Formula & Symmetry & System & Functional & Remark & Result \\
\hline
ordered GaTe$_{0.5}$S$_{0.5}$ & Ima2 & +1.5% (001) biaxial strain & HSE06@PBE & - & theoretical smallest direct gap 0.614 eV \\
HfVO$_4$ & R$\bar{3}$m & - & vdW-DF & doubtful: it includes the strain energy of another functional's geometry & ΔE$_f$ -2.89 eV/atom \\